Calculated properties

compound  space group  case  functional  lattice parameter a [Å]  b lattice parameter [Å]  lattice constant c [Å]  mean distance between the dopant and its 6 nearest neighbours [Å]  volume change per atom [%]
Ba1 Ge1 Pd3  Imma  gallium-on-germanium substitution, 1 of 6 replaced  DFT-r2SCAN  5.756  9.352  8.099  2.532  0.034